Calculated properties

Calculations on Ta₃NbC₄ (tantalum niobium carbide) (space group Pm3̄m) (ε_biax = +1.6% in the (001) plane) with PBE (remark: without LO-TO splitting) yield a top optical phonon of 625 cm⁻¹.
With LDA, we obtain for Al₃Se₂S (space group Cm) (remark: doubtful) a mean electron mass of 0.43 electron masses.